Computed values

Q: What does rev-vdW-DF2 give for solid Sn(C10H22Se2)Cl4 (C10H22Se2 has SMILES CCCC[Se]CC[Se]CCCC) (molecular crystal, space group C2/c, 2 formula units per primitive cell)?
A: The mean bond length ⟨d(Sn–Cl)⟩ is 2.455 Å, the mean bond length ⟨d(Sn–Se)⟩ is 2.779 Å, the smallest intermolecular Cl–H separation is 2.71 Å, the smallest intermolecular Cl–C separation is 3.47 Å, the shortest intermolecular hydrogen–hydrogen contact distance is 2.38 Å and the smallest intermolecular Sn–C separation is 4.33 Å.